Task: estimate the PET-OMat-S (machine-learned potential) result for Y₃NiLiCuAl₃ (space group P6̄2c).
Answer: B_0 69 GPa

Q: What does vdW-DF give for W incorporated on the Ti sublattice (W_{Ti}) (4-fold site) in ZrTi₂NiSi₄ (space group Pm) (dopant: W, 25%)?
A: The density of states N(E) averaged over approximately E_F ± 0.4 eV is 0.530 states/eV per atom.

Task: estimate the MACE-MPA-0 (machine-learned potential) result for Ca₆PdSb₂ (space group P6̄2m).
Answer: E_form -0.8 eV per atom

Q: What does HSE06 give for a (100) film of SrAg5In (about 7 Å thick)?
A: The calculated energy gap is 0.0 eV.

Q: What does rev-vdW-DF2 give for a neutral Se vacancy (site 1 of 3) in Ti5Se8 (space group C2/m) (26-atom cell, Se-rich) (remark: doubtful: it includes the strain energy of another functional's geometry)?
A: The E_form is 3.5 eV.

Task: estimate the LDA result for a neutral Co monovacancy (V_{Co}) in TaIrCo₄ (space group F4̄3m) (24 atoms per supercell).
Answer: density of states N(E) averaged over approximately E_F ± 0.4 eV 1.425 states/eV per atom, spin polarization near the Fermi level -43.92 %, total spin moment m_s of the cell 19.09 μB and largest atomic spin magnetic moment 1.266 μB

Task: estimate the AM05 result for a neutral As monovacancy (V_{As}) (next to 3 Ge) in Na₂BeGeAs₂ (space group P3m1) (54 atoms per supercell).
Answer: calculated largest E_g near the Fermi energy 0.224 eV and calculated energy gap between occupied and unoccupied states 0.000 eV

Task: estimate the PBEsol result for a neutral H interstitial in Al4NAs3 (space group C2) (48-atom cell, from the pure elements).
Answer: E_form -0.4 eV

Q: What does r2SCAN give for the (110) surface of WCo5Al4 (space group P4/mmm) (3.9 Å film)?
A: The total magnetic moment per atom is 0.5 Bohr magnetons per atom.

Q: What does SCAN+rVV10 give for Zr incorporated on the Ti sublattice (Zr_{Ti}) (site 2 of 3) in HfTi₆SiC₄ (space group P6̄m2) (site fraction 1/24) (remark: doubtful: it includes the strain energy of another functional's geometry)?
A: The substitution energy E_sub is 0.3 eV.

Task: estimate the PET-OMAD-S (machine-learned potential) result for a neutral Na monovacancy (V_{Na}) in Na₂PbGeSe₄ (space group Cm) (pure-element reservoirs, 32-atom supercell).
Answer: E_form 2.1 eV

Task: estimate the HSE06 result for the (100) surface of Ag2InGaTe4 (space group I-42m) (12.5 Å film).
Answer: electron affinity (EA) 3.8 eV

Q: What does HSE06 give for Pt₂NiAl₄ (space group R3̄m) (remark: doubtful: it includes the strain energy of another functional's geometry)?
A: The E_form is -1.0 eV per atom.

Task: estimate the optB88-vdW result for Y incorporated on the Pd sublattice (Y_{Pd}) in Pd₂In₃ (space group P3̄m1) (dopant: Y, 8.33%).
Answer: density of states N(E) averaged over approximately E_F ± 0.4 eV 0.353 states/eV per atom

Q: What does optB86b-vdW give for Pb substituting for Cu in BeCu2SiS4 (space group I-42m) (1 in 10) (remark: doubtful)?
A: The total spin moment m_s of the cell is 0.156 μB and the largest atomic spin magnetic moment is 0.026 μB.

Q: What does r2SCAN give for the (100) BaPt₂As₂ surface (space group I4/mmm) (6.7-Å-thick slab) (remark: doubtful)?
A: The density of states N(E) averaged over approximately E_F ± 0.2 eV is 0.478 states/eV per atom.